{"formula": "clean Ta(110)", "case": "surface Ta atom (bonded to 10 Ta, and to Cl of the adsorbate; 0.1 Å above the adsorbate-free surface's top heavy atom; one of 6 alike) beside the adsorbed product of the step TiCl3* → TiCl2* + Cl* (earlier: TiCl4 dissociates at its bond to Cl), surface concentration Γ = 0.81 nm⁻²", "xc": "r²SCAN+rVV10", "remark": "may be in another magnetic state; the product may have lower forms", "shortest bond length Ta-Ta [Å]": 2.79, "longest bond length Ta-Ta [Å]": 3.51, "bond length Ta-Cl (to the adsorbate) [Å]": 2.53}